Within r2SCAN+D3(BJ), Y4Sb2S3 (space group P-3m1, No. 164) is found to have a heat of formation of -1.87 eV per atom. WNbC2 (space group Pmm2, No. 25) was studied in DFT-r2SCAN, where its wavenumber of the lowest-lying optical phonon at the Brillouin zone centre (negative if imaginary) equals 172.4 cm^-1. ScRhTe (space group F-43m, No. 216) ((001) biaxial strain, ε = +2.25%) was studied in DFT-HSE06, where its calculated band gap equals 0.80 eV. InSiTe3 (space group P-31m, No. 162) ((0001) biaxial strain, ε = +0.8%) was studied in rVV10 (remark: without LO-TO splitting), where its ω_max(Γ) equals 454 cm^-1. In experiments on Sc2S3 (Fddd), the formation enthalpy is -1171.5 kJ/mol (298 K). Within r2SCAN+D3(BJ), Sc2S3 (scandium(III) sulfide) (space group P-3m1, No. 164) is found to have a heat of formation of -2.20 eV per atom. Within DFT-r2SCAN, Cd2HgSe3 (space group P3m1, No. 156) is found to have a wavenumber of the lowest-lying optical phonon at the Brillouin zone centre (negative if imaginary) of 22.21 cm^-1, an average κL at 300 K of 1.602 W/(m K), a lattice thermal conductivity perpendicular to the c axis at 300 K of 1.759 W/(m K) and an isotropic average of the lattice thermal conductivity tensor at 300 K in the absence of isotopic disorder of 1.615 W/(m K). Within r2SCAN+SOC, Li2GeSTe2 (space group P3m1) is found to have a density of states within about 0.2 eV of the Fermi energy of 0.481 states/eV per atom. Within DFT-HSE06, Mg2AuGaSe4 (space group I-42m, No. 121) (at 2 GPa) is found to have an a-axis lattice constant of 5.906 angstrom, a unit-cell edge length c of 11.29 angstrom, a mass per unit volume of 5.323 g/cc, a nearest-neighbor distance averaged over all atoms of 2.460 angstrom, a smallest first-neighbour distance of magnesium of 2.539 angstrom and a longest Mg bond length in the first coordination shell of 2.539 angstrom. VAu4 (space group I4/mmm, No. 139) ((001) biaxial strain, ε = -1.5%) was studied in r2SCAN-L, where its density of states within about 0.2 eV of the Fermi energy equals 0.657 states/eV per atom, its elastic strain energy equals 2.932 meV/atom and its average in-plane stress (tensile positive) equals -1.721 GPa. Within DFT-PBEsol, RhSn (space group P6_3/mmc, No. 194) is found to have a density of states within about 0.2 eV of the Fermi energy of 0.369 states/eV per atom. Within LDA (VWN), RhAu (space group P4/mmm, No. 123) is found to have a magnetic moment per atom of 0.00 μ_B/atom. GaAl6P7 (space group R3m, No. 160) was studied in DFT-PBEsol, where its elastic stiffness c13 equals 46.30 GPa, its elastic stiffness c33 equals 167.2 GPa, its elastic stiffness c44 equals 41.09 GPa, its Poisson's ratio from the Hill-averaged bulk and shear moduli equals 0.272, its empirically predicted hardness HV equals 7.041 GPa and its aggregate compressional wave velocity VP equals 7.559 km/s. Within DFT (LDA), Fe2P2O7 (space group C2/m) is found to have a maximum local spin moment of 3.726 Bohr magnetons. Within DFT-HSE06, Sn8S3SeTe4 (space group R-3m) (remark: doubtful: it includes the strain energy of another functional's geometry) is found to have a heat of formation of -0.29 eV per atom. Within DFT-r2SCAN, MoRh (space group Cmmm) is found to have a mass per unit volume of 11.40 g/cc, a nearest-neighbor distance averaged over all atoms of 2.729 angstrom, an a-axis lattice constant of 3.856 angstrom, a b lattice parameter of 3.862 angstrom, a unit-cell edge length c of 3.892 angstrom and a mean distance between the Mo site and its first-shell neighbors of 2.736 angstrom. Mo4S7Te (space group R3m, No. 160) was studied in HISS, where its volume equals 18.8 Å^3/atom.